Hf_Zn-doped Zn<sub>2</sub>SnO<sub>4</sub> (P<sub>4122</sub>) at 3.12% Zn-site occupancy, 7.7×10²⁰ cm⁻³, neutral dopant in a periodic supercell, site coordinated by 6 O, undoped r2SCAN lattice parameters, without SOC by r2SCAN (remark: not checked against measurements) -> center of the conduction-band Hf d level relative to the valence band edge 5.09 eV, energy above the valence band edge of the bottom of the conduction-band Hf d level 4.75 eV, Hf d-level top in the CB (relative to VBM) 5.60 eV, filling factor of the Hf d level inside the conduction band (CB) 0.0 %, degree of localisation on Hf of the Hf d level in the conduction band 37 %